DFT results

[r2SCAN meta-GGA] monoclinic HfZr3O (C2/m): density = 8.21 g/cc, energy above the convex hull of competing phases = 17 meV/atom, cohesion energy = 6.46 eV atom⁻¹, DOS at EF = 0.51 per eV per atom
[r2SCAN meta-GGA] TlCuZrSe3 (Cmcm): density = 6.84 g/cc, energy above the convex hull of competing phases = -19 meV/atom, cohesion energy = 4.24 eV atom⁻¹
[r2SCAN meta-GGA] orthorhombic NiIrSi (Pnma): density = 12.81 g/cc, energy above the convex hull of competing phases = 31 meV/atom, cohesion energy = 6.01 eV atom⁻¹, DOS at EF = 0.60 per eV per atom
[r2SCAN meta-GGA] YAgTe2 (P-421m): density = 6.27 g/cc, energy above the convex hull of competing phases = 4 meV/atom, cohesion energy = 3.98 eV atom⁻¹ [experiment: density 6.45 g/cm³ (tetragonal, AgGdTe2 type, X-ray)]
[r2SCAN meta-GGA] zirconium thallium carbide MAX phase: density = 8.93 g/cc, energy above the convex hull of competing phases = -63 meV/atom, cohesion energy = 6.02 eV atom⁻¹, DOS at EF = 0.28 per eV per atom [experiment: density 9.17 g/cm³ (M2AX (211 MAX phase), theoretical density from lattice parameters)]
[r2SCAN meta-GGA] ScTi4Se8 (C2): density = 5.00 g/cc, energy above the convex hull of competing phases = 16 meV/atom, cohesion energy = 4.76 eV atom⁻¹, DOS at EF = 0.07 per eV per atom
[r2SCAN+rVV10] tetragonal Y4Cu3Sb8 (I-42m), spin polarisation off: density = 7.11 g/cc, cohesion energy = 4.23 eV atom⁻¹, DOS at EF = 0.275 per eV per atom
[r2SCAN+rVV10] AlAsO3 (R-3): density = 4.04 g/cc, energy above the convex hull of competing phases = 1 meV/atom, cohesion energy = 5.41 eV atom⁻¹
[optB86b-vdW] Ba3CaSi2 (Ibam): density = 3.96 g/cc, energy above the convex hull of competing phases = 49 meV/atom, DOS at EF = 0.03 per eV per atom
[r2SCAN meta-GGA] Sc4CoPt (I422): density = 6.05 g/cc, energy above the convex hull of competing phases = 69 meV/atom, cohesion energy = 4.97 eV atom⁻¹, DOS at EF = 0.78 per eV per atom
[DFT-LDA] orthorhombic TaNiAs (Pnma): density = 12.90 g/cc, energy above the convex hull of competing phases = 12 meV/atom, DOS at EF = 0.13 per eV per atom
[r2SCAN+rVV10] orthorhombic La2Te (Pnma): density = 6.80 g/cc, energy above the convex hull of competing phases = 95 meV/atom, cohesion energy = 4.80 eV atom⁻¹, DOS at EF = 0.74 per eV per atom
[r2SCAN meta-GGA] rhombohedral HgAl4As4S (R3m): density = 4.55 g/cc, energy above the convex hull of competing phases = 44 meV/atom, cohesion energy = 3.51 eV atom⁻¹
[r2SCAN+rVV10] Hg4ZnS5 (R3m): density = 7.03 g/cc, energy above the convex hull of competing phases = 59 meV/atom, cohesion energy = 2.31 eV atom⁻¹
[r2SCAN meta-GGA] full-Heusler Co2FeSn: density = 9.17 g/cc, energy above the convex hull of competing phases = 59 meV/atom, cohesion energy = 4.40 eV atom⁻¹, DOS at EF = 0.14 per eV per atom
[r2SCAN meta-GGA] Sc2HfO5 (Pnma): density = 6.98 g/cc, energy above the convex hull of competing phases = 124 meV/atom, cohesion energy = 7.29 eV atom⁻¹
[r2SCAN meta-GGA] tetragonal AgMg2GaTe4 (I-42m): density = 4.75 g/cc, energy above the convex hull of competing phases = 13 meV/atom, cohesion energy = 2.96 eV atom⁻¹
[r2SCAN meta-GGA] ZrIrSi (Pnma): density = 10.75 g/cc, energy above the convex hull of competing phases = -117 meV/atom, cohesion energy = 7.03 eV atom⁻¹, DOS at EF = 0.57 per eV per atom
[r2SCAN+U] triclinic LiV4O10 (P1): density = 2.93 g/cc, energy above the convex hull of competing phases = 50 meV/atom
[r2SCAN+rVV10] TlBaAg2Te4 (I4mm): density = 7.30 g/cc, energy above the convex hull of competing phases = -2 meV/atom, cohesion energy = 3.28 eV atom⁻¹, DOS at EF = 0.19 per eV per atom
[r2SCAN meta-GGA] Ho2Al3Si2 (C2/m): density = 5.93 g/cc, energy above the convex hull of competing phases = -7 meV/atom, DOS at EF = 0.27 per eV per atom
[r2SCAN+rVV10] orthorhombic BaSbO2Br (Cmcm): density = 5.66 g/cc, energy above the convex hull of competing phases = -73 meV/atom, cohesion energy = 4.70 eV atom⁻¹
[r2SCAN meta-GGA] monoclinic Zr4Os2In5 (P2/m): density = 9.30 g/cc, energy above the convex hull of competing phases = 36 meV/atom, cohesion energy = 5.06 eV atom⁻¹, DOS at EF = 0.54 per eV per atom
[rev-vdW-DF2] Tb2(CN2)3 (C2/m): density = 5.16 g/cc, energy above the convex hull of competing phases = -187 meV/atom
[DFT (PBEsol)] MgSn3 (Pm-3m): density = 6.31 g/cc, energy above the convex hull of competing phases = 17 meV/atom, DOS at EF = 0.37 per eV per atom
[r2SCAN meta-GGA] orthorhombic Rb2AuI4 (Cmmm): density = 4.53 g/cc, energy above the convex hull of competing phases = 53 meV/atom, cohesion energy = 2.43 eV atom⁻¹
[r2SCAN+rVV10] tetragonal CaPdBi2 (P4/nmm): density = 9.10 g/cc, energy above the convex hull of competing phases = 23 meV/atom, cohesion energy = 3.54 eV atom⁻¹, DOS at EF = 0.43 per eV per atom
[r2SCAN meta-GGA] tetragonal ZrCu4Al2 (I4/mmm): density = 6.84 g/cc, energy above the convex hull of competing phases = 37 meV/atom, cohesion energy = 4.38 eV atom⁻¹, DOS at EF = 0.26 per eV per atom
[r2SCAN meta-GGA] hexagonal Hf2InN (P63/mmc): density = 12.07 g/cc, energy above the convex hull of competing phases = -27 meV/atom, cohesion energy = 6.17 eV atom⁻¹, DOS at EF = 0.36 per eV per atom
[r2SCAN meta-GGA] tetragonal CaTm3Mn4Si4 (P4mm): density = 6.43 g/cc, energy above the convex hull of competing phases = 33 meV/atom, DOS at EF = 0.60 per eV per atom
[r2SCAN+rVV10] Bi2Te3-type indium(III) telluride: density = 6.57 g/cc, energy above the convex hull of competing phases = 50 meV/atom, cohesion energy = 2.93 eV atom⁻¹, DOS at EF = 0.22 per eV per atom [experiment: In2Te3 (F-43m): cohesive energy 2.72 eV per atom (heats of formation); In2Te3 (β, F-43m): density 5.73 g/cm³ (300 K)]
[r2SCAN+rVV10] orthorhombic ZnBe2Se3 (Imm2): density = 4.74 g/cc, energy above the convex hull of competing phases = 13 meV/atom, cohesion energy = 3.82 eV atom⁻¹